First-principles data

Calculations on methylsilane adsorbed on dried a-SiO$_2$ with strained, exposed Si sites and 1.4 free OH/nm² (1.45 nm² periodic slab model) with ωB97M-V//r2SCAN+rVV10 (remark: not checked against measurements; one patch of a glass that a learned potential made; the slab has a lower form) yield a molecular adsorption energy (negative if bound) of -0.46 eV.